Computed values

the gas-phase ion-pair formation e⁻ + YCl2(NHtBu) → YCl(NHtBu)⁺ (rearranged) + Cl⁻ + e⁻ by PBE0-D3(BJ)//ωB97X-D3(BJ) (remark: not checked against measurements) -> thermochemical threshold energy at 0 K 7.33 eV
molybdenum (Mo) in Im-3m, #229, ordered alloy formed by replacing 1 out of every 16 Mo atoms with Sc, neutral Mo15Sc cell of symmetry Pm-3m, in tension along [100], other stresses relaxed by r2SCAN -> true tensile stress (at 1% tensile strain) 3.69 GPa, true tensile stress (at 2.5% tensile strain) 8.81 GPa, true tensile stress (at 5% tensile strain) 16.0 GPa, true tensile stress (at 7.5% tensile strain) 21.7 GPa, true tensile stress (at 10% tensile strain) 26.2 GPa, true tensile stress (at 12.5% tensile strain) 28.8 GPa
substitutional F at the Se site in a freestanding 2H-WSe2 monolayer under a compressive biaxial strain of 2% by dielectric-dependent range-separated hybrid r²SCAN (remark: such values missed their lab check) -> transition level above valence band (+1/0) 1.32 eV, transition level below conduction band (+1/0) 1.34 eV, transition level relative to the vacuum level (+1/0) -4.37 eV, transition level above valence band (0/-1) 2.11 eV, transition level below conduction band (0/-1) 0.56 eV, transition level relative to the vacuum level (0/-1) -3.59 eV
interstitial indium near the interface between amorphous Al2O3 and the underlying amorphous InGa3Zn2O8, 1.7 Å into the amorphous InGa3Zn2O8 from interface 1, bonded to 5 O at charge +3, bonded to 3 O + 1 Zn at charge +1 by TASK (remark: one site in one model; one charge is only metastable; the glass itself may hold the carrier; includes a wider rearrangement of the stack; not converged with the cell's size; the same calculation in HSE06 missed its lab check) -> transition level above valence band of amorphous InGa3Zn2O8 (+3/+2) 3.23 eV
amorphous gallium zinc oxide with an atomic Ga:Zn ratio of 2:1, Ga atom (bonded to 4 O at 1.78 to 1.88 Å), defect-free, quenched sample 4 by LAK on r²SCAN geometries (remark: such values missed their lab check; a learned potential made the glass) -> quadrupole coupling C_Q of ⁷¹Ga 28.9 MHz
monoclinic gallium oxide, Si–Be complex (SiGa–BeGa), charge 0, at a 4-fold site of Ga, C1 symmetry by HSE06 at r²SCAN's lattice -> mean distance from Si to 4 O neighbours (for the defect's Si) 1.654 Å, mean distance from Be to 2 O neighbours (for the defect's Be) 1.658 Å
α-cristobalite SiO2(101) with 4.9 single silanols per nm², Ru atom (in C5H5O3Ru; bonded to 3 C, and to 2 O of the surface) of the adsorbed product of the step O-Ru(C5H5)* + O3 → O-Ru(C5H5O3)* (earlier: RuCp2 binds at O-H and loses Cp as CpH), coverage 0.61 per nm² by HSE06 ΔSCF on r²SCAN+rVV10 geometries (remark: not checked against measurements; the product may have lower forms; about the mean of a spin-split line; less sure for a transition metal in a compound) -> core-level Ru 3d5/2 binding-energy shift (relative to Ru bonded to 10 C in gaseous RuCp2) 1.48 eV
P impurity at the coincidence-matched Cu(111)/bilayer-graphene heterointerface, one solute atom per 0.66 nm², matched at 12:13 surface cells, rotated by 16.1°, graphene strained by -1.5% and -1.5% by r²SCAN+rVV10 (remark: the same calculation in r2SCAN missed its lab check; an idealized interface, with no sites tried inside the graphene) -> Rice-Wang change in the work of separation per solute atom (negative if embrittling) (solute on the graphene fracture surface) 4.42 eV, change in the work of separation per area (solute on the graphene fracture surface) 1.08 J/m²